optB88-vdW//rev-vdW-DF2 gives SiH2I adsorbed on Si-terminated PtSi(011) (axes b < a < c) precovered with 15.8 Si per nm² (1.58 nm² cell) (remark: the same calculation in rev-vdW-DF2 missed its lab check on clean surfaces; the surface itself rearranges; the layer rearranges into a lower form than its reference; the search may have missed a lower arrangement of the layer) an energy of formation from SiH4(g), HI(g) and H2(g) of -1.87 eV and a ΔE_ads relative to the clean surface (positive = weaker adsorption) of -0.06 eV.
r2SCAN gives an O atom (bonded to 3 Ga; 3.70 Å from the defect) at interstitial H (charge +1; as a hydroxyl; nearest metals Ga at 2.4 Å, Ga at 2.6 Å, Ga at 2.7 Å, In at 2.8 Å and In at 2.9 Å) in a-InGaO (In:Ga = 1:5) (remark: such values missed their lab check; a learned potential made the glass) a ¹⁷O C_Q of 5.36 MHz and an electric field gradient asymmetry parameter of 0.25.
rev-vdW-DF2 predicts that the band of the Mo-O stretch of O bonded to two Cu and Mo (one mode per cell) at the reacting site after the step MoO2Cl2 → MoO2Cl* + Cl* on Cu(100) (clean) (1.0 nm² cell) (remark: the product may have lower forms) has a d_avg of the bonds involved in the stretching mode of 1.794 angstrom.
r2SCAN+rVV10 gives the etch step (*Ge)GeH2(OH) + H2O(g) → *GeH + GeH2(OH)2(g) (H2O breaking the last Ge-Ge back bond) on Ge(111), with one H on each top Ge atom (1.25 nm² cell) (remark: its k-points omit Γ, so the gap may be too wide) a highest occupied orbital energy of the initial slab on the absolute vacuum scale of -4.89 eV, an E_LUMO − E_vac of the slab before reaction of -3.41 eV and a slab HOMO energy vs. vacuum after reaction, with any gas-phase product removed of -4.69 eV.
PBEsol predicts that Ti diffusion along the coincidence interface of Mo(110) with Ti-terminated TiN(111) (matched at 14:13 surface cells, rotated by 0.8°, TiN strained by 0.2% and -2.7%) (remark: the same calculation in r2SCAN missed its lab check; an idealized interface) has a segregation energy relative to the most stable site in bulk Mo (negative = favourable) of 0.14 eV.
LAK on r2SCAN geometries gives an In atom (bonded to 6 O; 2.96 Å from the defect) at interstitial H (charge -1; as a hydroxyl; nearest metals In at 2.5 Å, In at 2.5 Å, In at 2.8 Å, In at 3.0 Å and In at 3.3 Å) in a-InGaO (In:Ga = 3:1) (remark: such values missed their lab check, which had only other elements; a learned potential made the glass; it may ionize in a larger cell; metals trap two of the electrons, and in HSE06 such forms are almost never as stable as charge +1; includes a lasting rearrangement of the glass) a ¹¹⁵In quadrupole coupling C_Q (eQV_zz/h) of -112 MHz.
RPBE//r2SCAN+rVV10 gives the reaction O-Zr(NMe2)3* + O → O-Zr(NMe2)2(NMeCH2)* + OH (hydrogen abstraction by a radical; following O-H* + Zr(NMe2)4 → O-Zr(NMe2)3* + HNMe2; the grafted Zr is bonded to one O and one OH of the surface) on silanol-terminated SiO2(101) in the α-cristobalite structure, αOH = 4.9 OH/nm² (single silanols only) (1.63 nm² cell) (remark: not checked against measurements; the starting surface has a lower form) a reaction energy ΔE, separated reactants → separated products, at the most favorable site found of -0.73 eV.
r2SCAN gives interstitial O near the interface of SiO2 on the polar faces of GaN (5.1 Å into the GaN from interface 2, the N face, (000-1), of GaN against SiO2, bonded to 4 Ga at charge +2, bonded to 3 Ga at charge -2) (remark: one site in one model; shallow levels aren't counted; includes a wider rearrangement of the stack; the defect moves or rebonds away from this site) a stable charge state q at EF = EV (GaN) of 2 e and a stable defect charge state at EF = EC of GaN of -2 e.
rev-vdW-DF2 with spin-orbit coupling predicts that a bilayer of α-In2Se3-type In2S3 (fourfold side down) on α-In2Se3-type In2S3 (fourfold side up) in AcBbA BcCaB stacking (at +4% biaxial strain, sites lettered from the bottom, anions in capitals) (remark: not checked against measurements) has a ⟨φ⟩_top − ⟨φ⟩_bottom (layer averages of the electrostatic potential at the atoms) of 57.2 mV.
r2SCAN gives substitutional zinc on an niobium site in a-NbN (mean over sites) (remark: not checked against measurements; a learned potential made the glass) a formation energy of the substitutional atom, bulk Zn and Nb references of 2.30 eV.
LAK on r2SCAN geometries gives an O atom (bonded to 3 In at 2.03 to 2.11 Å) in amorphous multicomponent oxide with In, Ga and Zn cations in a mole ratio of 4:1:1 (defect-free, quenched sample 7) (remark: such values missed their lab check; a learned potential made the glass) a ¹⁷O C_Q of 4.25 MHz.
PBEsol predicts that 1/2⟨110⟩ edge dislocation with an F interstitial in Ag (space group Fm-3m) (Burgers vector 1/2⟨110⟩, line along ⟨112⟩, glide plane (111), one defect per 9.9 Å of line) has a nearest-neighbor distance of F at the dislocation core of 2.21 angstrom, a Löwdin charge on F at the dislocation core of -0.65 e, a distance r from the core center, most stable site of 5.0 angstrom and an excess Voronoi cell volume at its preferred segregation site in the solute-free core of 2.6 %.
r2SCAN predicts that an O atom (bonded to 2 In and 1 Zn; to 2 In and 2 Zn without the defect; 2.99 Å from the defect) at an O vacancy with one H 3.9 Å away (charge -1; as H on metal; the missing O was bonded to 2 In and 1 Zn; the metals nearest to the vacant site are Ga at 1.1 Å, Zn at 1.8 Å, Zn at 2.0 Å, In at 3.3 Å and Zn at 3.4 Å) in amorphous In-Ga-Zn oxide (In:Ga:Zn = 3:1:1) (remark: not checked against measurements; a learned potential made the glass; it may ionize in a larger cell; metals trap two of the electrons, and in HSE06 such forms are almost never as stable as charge +1; without the cell's charged background, about 0.2 eV higher per unit of positive charge; with the core hole its sign may differ) has an initial-state oxygen 1s core-electron binding energy minus its mean value in the film without defects of -0.01 eV and a defect-induced initial-state shift in the O 1s binding energy of the same atom of 0.10 eV.
r2SCAN ΔSCF on r2SCAN+rVV10 geometries predicts that a C atom (bonded to 3 H and N; C-N 1.47 Å; one of 2 alike) of intact adsorbed Sn(NMe2)4 on clean GaAs(110) (coverage 0.74 per nm²) (remark: not checked against measurements; partly dissociated, with a bond stretched by over 18%) has a XPS chemical shift of C 1s relative to carbon bonded to 3 H and N in gaseous tetrakis(dimethylamino)tin of -0.87 eV, a C 1s BE shift (initial-state only, vs. C bound to 3 H and N in TDMASn gas) of 0.88 eV and a final-state contribution to the C 1s core-level shift vs. C bonded to 3 H and N in gas-phase Sn(NMe2)4 of -1.75 eV.
RPBE//rev-vdW-DF2 predicts that the reaction MoO2I2* → MoO2I* + I* on Mo(110) precovered with 8.9 C per nm² (1.12 nm² cell) (remark: this method puts whole depositions too far uphill; the surface itself rearranges; the layer rearranges into a higher form than its reference, and a lower one may exist; it may split as it lands; the layer has a lower arrangement that the search missed; may include a further rebuilding of the surface) has a surface reaction energy ΔE, each adsorbate in its own cell of -0.22 eV.
rev-vdW-DF2 on r2SCAN+rVV10 geometries gives the reaction Al-O + H2 → Al-H + H-O of one molecule with one Al-O bond in amorphous Al3O3N (at one 1.74 Å bond picked for a low transition state, with the attacked Al bonded to 3 O and 1 N, and the leaving O to 3 Al at angles of 117° and 126° to the bond) (remark: barely checked against measurements; a learned potential made the glass; probably about 0.2 eV too low, to judge by coupled cluster on molecules; the search is unsure in glasses with a metal; the attacked bond doesn't fully break) a transition-state energy relative to the gas-phase molecule and pristine glass of 1.36 eV and an E_act with respect to the molecule's most favorable state next to the bond of 0.70 eV.
HISS predicts that the point defect Pd_Mg in MgO (space group Fm-3m) (net spin 2 μB at charge 0 and 1 μB at charge -1) (remark: such barriers missed their lab check, and real ones can be far lower) has an electron capture barrier from Marcus theory (initial charge state 0) of 0.37 eV, a classical hole-capture energy barrier from the crossing of the configuration-coordinate curves, initial charge -1 of 2.50 eV and an activation barrier for capture of a hole at charge -1, Marcus model of 2.01 eV.
r2SCAN+rVV10 gives the band of the N-H stretch of hydrogen-bonded NH2 bonded to Hf and Si (one mode per cell) at the reacting site before the step N-HfCl(NH2)2* + NH3 → N-Hf(NH2)3* + HCl (earlier: HfCl4 binds at N-H and loses Cl as HCl, then NH3 replaces the grafted group's Cl with NH2, releasing HCl (twice)) on β-Si3N4(0001) with 6.0 NH2 and 6.0 NH per nm² (1.5 nm² cell) (remark: such values missed their lab check in r2SCAN+rVV10) a band position (harmonic approximation) of 3172 cm⁻¹ and a harmonic band position after H → D exchange of 2307 cm⁻¹.
HSE06 on r2SCAN+rVV10 geometries predicts that a single GaSe-type AlSe layer on a single ZrS2 layer in antiparallel orientation and AbC BaaB registry (sites lettered from the bottom, anions in capitals, strained to a common lattice) (remark: not checked against measurements) has a valence band maximum with respect to the top-side vacuum level, at 0.28 of the Γ→K distance of -6.348 eV, a layer-projected weight of the valence band maximum (VBM) on layer 1 from the bottom of 8 %, a layer-projected weight of the valence band maximum (VBM) on layer 2 from the bottom of 92 %, an EC(M) − E_vac,top of -5.047 eV, a layer-resolved CBM weight (layer 1, numbered bottom to top) of 100 % and a layer-resolved CBM weight (layer 2, numbered bottom to top) of 0.00 %.
PBE0-D3(BJ)//ωB97X-D3(BJ) gives the gas-phase dissociative electron attachment e⁻ + MoO2Cl2(thf) → MoOCl2(thf) + O⁻ (thf: tetrahydrofuran) (remark: not checked against measurements; a ground state's spin is unsure) a 0 K thermochemical threshold energy of 4.02 eV.
PBEsol on r2SCAN geometries predicts that the point defect Be_Ta in Ta4N3 (space group I4/mmm) (vacancy-ordered rock-salt structure, the lowest of the inequivalent sites) (remark: not checked against measurements) has a Be impurity formation energy, referenced to bulk Be and bulk Ta of 1.51 eV.
r2SCAN+rVV10 gives a short-circuited HfN(111)/ZnO(0001)/HfN(111) capacitor with a wurtzite film and Hf-terminated electrodes (8 cation planes thick, rock-salt HfN strained to fit the film, single domain, planes counted from the interface that the polarization points away from) (remark: not checked against measurements; an interface reacted) a mean net Bader charge on the cations of cation layer 7 of 0.93 e and a mean net Bader charge on the cations of cation layer 8 of 0.26 e.
PBEsol on r2SCAN geometries predicts that the point defect Mo_i in TaB2 (space group P6/mmm) (remark: not checked against measurements; it pushes an atom of B off its site) has a dissolution energy of Mo, referenced to bulk Mo of 9.62 eV.
r2SCAN predicts that an In atom (bonded to 6 O; 3.75 Å from the defect) at interstitial H (charge -1; as H on metal; nearest metals In at 1.8 Å, In at 2.2 Å, Ga at 3.0 Å, Zn at 3.6 Å and In at 3.7 Å) in amorphous In-Ga-Zn oxide (In:Ga:Zn = 3:2:1) (remark: such values missed their lab check, which had only other elements; a learned potential made the glass; usually not the lowest form at this charge; includes a lasting rearrangement of the glass) has a ¹¹⁵In quadrupole coupling C_Q (eQV_zz/h) of 294 MHz and an electric field gradient asymmetry parameter of 0.25.